[transition-state theory on r2SCAN+rVV10] amorphous Si₃N₄ surface with 4.3 NH₂ nm⁻² and 4.3 NH nm⁻², MoCl5 adsorbed on a full inhibitor layer of CF3COOH (bound by CF3COOH + NH2* → C2O2F3* + NH3; 3.4 per nm²), supercell area 1.16 nm², p_gas = 10 Pa (remark: not checked against measurements; one patch of a glass that a learned potential made; the slab has a lower form; with estimated vibrations): log10 of the fractional coverage of physisorbed or chemisorbed intact molecules in equilibrium with the gas at 400 °C, not counting reactions = -8.3
[scalar-relativistic LDA] isolated neutral Mo–Cd atom pair, collision: head-on, energy: CM frame, electronic state: lowest found (remark: not checked against measurements): distance of closest approach r_0 at E = 1000 eV = 0.695 Å, distance of closest approach r_0 at E = 3000 eV = 0.494 Å
[r2SCAN+rVV10] tetragonal (P42/nmc) Hf₀.₅Zr₀.₅O₂:Cd with Cd at a cation-site fraction of 9.38% and compensating V_O at an O-site fraction of 4.69%, no applied stress, one SQS realization with cell contents Zr₁₅Hf₁₄Cd₃O₆₁ (remark: the tetragonal cell is distorted, and is tetragonal only on average): ECN of Cd = 6.3, mean bond distance of Cd to its bonded neighbours = 2.321 Å, ECN of Hf = 6.7, mean bond distance of Hf to its bonded neighbours = 2.137 Å, ECN of Zr = 6.7, mean bond distance of Zr to its bonded neighbours = 2.145 Å
[ωB97M-V//ωB97X-D3(BJ)] gaseous SnMe3(OH), name: hydroxotrimethyltin (remark: not checked against measurements; the ion is at best metastable): electron affinity (adiabatic) = -0.40 eV, vertical detachment energy of the anion = 1.05 eV
[ωB97M-V//ωB97X-D3(BJ)] gaseous Zn(CH2Ph), name: (benzyl)zinc (remark: not checked against measurements): adiabatic ionisation energy = 6.81 eV
[hybrid DFT (HSE06)] bixbyite In₂O₃, iridium replacing indium (Ir_In), ground-state configuration in each charge state (remark: the supercell may bias an open shell's anisotropy; not checked against measurements): E_f(strained) − E_f(unstrained) for q = +2 at E_F = E_VBM, hydrostatic ΔV/V_0 = -1.5% = -52 meV, E_f(strained) − E_f(unstrained) for q = +2 at E_F = E_VBM, hydrostatic ΔV/V_0 = +1.5% = 46 meV, formation energy shift for q = +2 at E_F = E_V under -2% in-plane biaxial strain on (001), energetically preferred orientation = -32 meV, formation energy shift for q = +2 at E_F = E_V under +2% in-plane biaxial strain on (001), energetically preferred orientation = 66 meV, change in defect formation energy at -1% strain under uniaxial stress along [110] for charge state +2, most favorable orientation, Fermi level at the VBM = -26 meV, change in defect formation energy at +1% strain under uniaxial stress along [110] for charge state +2, most favorable orientation, Fermi level at the VBM = -4 meV
[rev-vdW-DF2] reaction Co(iPr-dad)2(g) + 3/2 Al(CH3)2Cl(g) → CoAl(s) + 1/2 AlCl3(g) + 23/6 CH3CHCH2(g) + 4 HCN(g) + 7/2 CH4(g), iPr-dad: 1,4-diisopropyl-1,4-diazabutadiene (remark: this method missed its lab check, putting depositions too far uphill): reaction energy from total electronic energies = 4.74 eV, reaction free energy ΔG(T = 200 °C, p_i = 1 bar for each gas) = -2.87 eV, reaction free energy ΔG(T = 300 °C, p_i = 1 bar for each gas) = -4.30 eV, reaction free energy ΔG(T = 400 °C, p_i = 1 bar for each gas) = -5.71 eV
[scalar-relativistic LDA] isolated neutral Ar–W atom pair, pair energy minus the sum of the isolated-atom energies, lowest state found (remark: not checked against measurements; lacks spin-orbit coupling, which matters here): interaction energy at a separation of 1.6 Å = 10.72 eV, interaction energy at a separation of 1.8 Å = 4.295 eV, interaction energy at a separation of 2 Å = 1.714 eV, interaction energy at a separation of 2.2 Å = 0.804 eV, interaction energy at a separation of 2.4 Å = 0.384 eV, interaction energy at a separation of 2.6 Å = 0.111 eV
[TASK] missing O atom near the interface of amorphous SiO₂ with amorphous InGaZnO₄, atomistic model 2, 1.2 Å into the a-InGaZnO₄ from interface 1 (remark: one site in one model; one charge is only metastable; the glass itself may hold the carrier; the defect moves or rebonds away from this site; a nearby site is lower; a lower structure may be missing; the same calculation in HSE06 missed its lab check): +2/+1 trap level above the valence band edge of amorphous InGaZnO₄ = 3.09 eV
[DFT-PBEsol] (Ga, F) co-substituted perovskite SrTiO₃ (1 Ga on Ti sites and 1 F on O sites per 8 formula units), lowest-energy ordering sampled, stress-free Pm structure, pseudocubic axes labeled so that a ≤ b ≤ c (remark: not checked against measurements; its symmetry isn't settled): a = 3.869 Å, b-axis lattice constant = 3.896 Å, c-axis lattice constant = 3.915 Å, volume per f.u. = 59.03 Å3, mean interoctahedral B–X–B bond angle = 170.4 °
[B2GP-PLYP-D3(BJ)//ωB97X-D3(BJ)] gas-phase dissociative electron attachment e⁻ + ZrPhCl3 → ZrPhCl2⁻ + Cl (remark: not checked against measurements; a ground state's spin is unsure): thermochemical onset at 0 K = 3.97 eV
[CCSD(T)//ωB97X-D3(BJ)] gas-phase electron–RuCl(OH) collision process yielding the Ru(OH)⁺ fragment ion, a neutral Cl atom and 2 free electrons (remark: not checked against measurements): thermochemical onset at 0 K = 11.90 eV